Compound; Space group; Functional; Result
K2VF5; Immm, #71; r2SCAN+U; "gap slope with pressure 0.1 meV/GPa; computed gap slope with log volume 0.00 eV; computed least direct gap slope with log volume -0.04 eV; log moment slope with log volume 0.03; hydrostatic bulk modulus 37.5 GPa"
AgScF4; P2_1/c, #14; r²SCAN; "gap slope with pressure 14.6 meV/GPa; computed gap slope with log volume -0.54 eV; computed least direct gap slope with log volume -0.77 eV; hydrostatic bulk modulus 36.8 GPa"
MnCr2GeS6; R3; r²SCAN; "gap slope with pressure 5.7 meV/GPa; computed gap slope with log volume -0.52 eV; computed least direct gap slope with log volume 0.98 eV; log moment slope with log volume 0.50; hydrostatic bulk modulus 91.7 GPa"
BaSnN2; I-42d, #122; r²SCAN; "gap slope with pressure 37.6 meV/GPa; computed gap slope with log volume -2.99 eV; computed least direct gap slope with log volume -2.23 eV; hydrostatic bulk modulus 79.5 GPa"
ZnN2F2; P-3m1, #164; r2SCAN+rVV10; "gap slope with pressure 103 meV/GPa; computed gap slope with log volume -2.15 eV; computed least direct gap slope with log volume -2.15 eV; hydrostatic bulk modulus 20.9 GPa"
Y2CrSbO7; Imma, #74; r2SCAN+U; "gap slope with pressure 15.0 meV/GPa; computed gap slope with log volume -2.89 eV; computed least direct gap slope with log volume -3.14 eV; log moment slope with log volume 0.16; hydrostatic bulk modulus 193 GPa"
AuIn5Se8; P-42m, #111; r2SCAN+rVV10; "gap slope with pressure 30.7 meV/GPa; computed gap slope with log volume -1.09 eV; computed least direct gap slope with log volume -0.61 eV; hydrostatic bulk modulus 35.5 GPa"
Ca2ZnSbP; P2_1/m, #11; r2SCAN+rVV10; "gap slope with pressure -39.8 meV/GPa; computed gap slope with log volume 1.54 eV; computed least direct gap slope with log volume 2.26 eV; hydrostatic bulk modulus 38.7 GPa"
MgSb2F12; C2; r2SCAN+rVV10; "gap slope with pressure -5.4 meV/GPa; computed gap slope with log volume 0.15 eV; computed least direct gap slope with log volume 0.40 eV; hydrostatic bulk modulus 28.0 GPa"
Cs2KMoF6; Fm-3m, #225; r2SCAN+U; "gap slope with pressure 102 meV/GPa; computed gap slope with log volume -3.90 eV; computed least direct gap slope with log volume -4.20 eV; log moment slope with log volume 0.01; hydrostatic bulk modulus 38.4 GPa"
LaPtCrO6; P-31c, #163; r²SCAN; "gap slope with pressure 6.1 meV/GPa; computed gap slope with log volume -0.87 eV; computed least direct gap slope with log volume -1.15 eV; log moment slope with log volume 1.38; hydrostatic bulk modulus 144 GPa"
SrSe3; Pc, #7; r2SCAN+rVV10; "gap slope with pressure -73.2 meV/GPa; computed gap slope with log volume 2.47 eV; computed least direct gap slope with log volume 1.65 eV; hydrostatic bulk modulus 33.7 GPa"